First-principles data

With GGA-PBEsol, we obtain for NbCuCo4 (F-43m) a near-Fermi-level density of states (DOS, window half-width ≈ 0.2 eV) of 1.349 states/eV per atom, a spin polarization near EF of -54.42 %, a Hill-averaged shear modulus GH of 98.84 GPa, an isotropic Young's modulus in the Voigt–Reuss–Hill (VRH) scheme of 259.3 GPa, a c11 of 345.4 GPa and a c12 of 171.7 GPa.

With LDA, we obtain for monoclinic FeV2S6 (No. 12) a near-Fermi-level density of states (DOS, window half-width ≈ 0.2 eV) of 0.541 states/eV per atom.